Simulation summary

Task: estimate the WC result for Sc2YGaN4 (Pmmm) (remark: doubtful).
Answer: average electron effective mass 0.22 mₑ

Task: estimate the rev-vdW-DF2 result for WMoTe4 (P-3m1) (+1.6% (0001) biaxial strain) (remark: doubtful).
Answer: average electron effective mass 0.79 mₑ

Task: estimate the DFT-PBE result for Ga2AlP3 (C222) (-1.5% (010) biaxial strain) (remark: doubtful).
Answer: average electron effective mass 0.30 mₑ

Q: What does DFT (LDA) give for Ge2In2O5 (P-3m1) (remark: doubtful: the gap is so narrow that the bands may be inverted)?
A: The average electron effective mass is 0.17 mₑ.

Q: What does LAK give for MgCd3Zn3Se7 (R3m)?
A: The average electron effective mass is 0.15 mₑ.

Task: estimate the DFT-PBE result for an ultrathin sheet of BiSb3Te6 (under an in-plane biaxial strain of +3%).
Answer: average electron effective mass 0.09 mₑ

Q: What does DFT-PBEsol give for In3AlP4 (R3m) (lattice parameters set to In3AlAs4 values)?
A: The average electron effective mass is 0.04 mₑ.

Task: estimate the rev-vdW-DF2 result for BiBr (C2/m) (on the lattice of BiI).
Answer: average electron effective mass 0.19 mₑ

Task: estimate the DFT (LDA) result for LuSiGeTaO8 (I-4m2).
Answer: average electron effective mass 1.44 mₑ

Q: What does DFT-PBEsol give for Mg4SnGeSi2N8 (P1) (uniaxial strain ε = +1% along [001])?
A: The average electron effective mass is 0.29 mₑ.

Task: estimate the DFT-PBE result for RbCaBr2I (Pmma) (uniaxial strain ε = -1.2% along [001]).
Answer: average electron effective mass 0.35 mₑ

Q: What does PW91 give for HgZn3S4 (P3m1) (-0.75% (0001) biaxial strain)?
A: The average electron effective mass is 0.12 mₑ.

Task: estimate the vdW-DF-C09 result for PbCdSSe (R3m).
Answer: average electron effective mass 0.21 mₑ

Q: What does PBE+D3 give for KLaSn2O6 (I-42m)?
A: The average electron effective mass is 0.33 mₑ.

Q: What does DFT-r2SCAN give for an ultrathin sheet of HfZrN2Br2 (+3% in-plane uniaxial strain perpendicular to the shortest lattice vector)?
A: The average electron effective mass is 0.57 mₑ.

Q: What does revPBE give for KBiHf2O6 (Amm2) (remark: doubtful)?
A: The average electron effective mass is 1.20 mₑ.

Task: estimate the DFT-PBE result for Sc5GaN6 (C2/m) (remark: doubtful: the gap is so narrow that the bands may be inverted).
Answer: average electron effective mass 0.24 mₑ

Q: What does DFT-PBEsol give for a sheet of GeSb2SeTe3 (remark: doubtful: the gap is so narrow that the bands may be inverted)?
A: The average electron effective mass is 0.09 mₑ.

Q: What does DFT-r2SCAN give for Ga2Se3 (P6122)?
A: The average electron effective mass is 0.16 mₑ.

Q: What does DFT-PBE give for Zn3InAlO6 (R3m) (uniaxial strain ε = +1.5% along [11-20])?
A: The average electron effective mass is 0.23 mₑ.

Task: estimate the DFT-PBE result for SrAl2HfO6 (R32).
Answer: average electron effective mass 0.62 mₑ

Q: What does DFT (LDA) give for 3R-MoTe2 (R3m)?
A: The average electron effective mass is 0.47 mₑ.

Q: What does DFT-r2SCAN give for Sr2ZrHfO6 (P4/mmm)?
A: The average electron effective mass is 0.52 mₑ.

Task: estimate the DFT (LDA) result for Ge2SSe (Pmn21) (-1.2% (010) biaxial strain) (remark: doubtful: the gap is so narrow that the bands may be inverted).
Answer: average electron effective mass 0.20 mₑ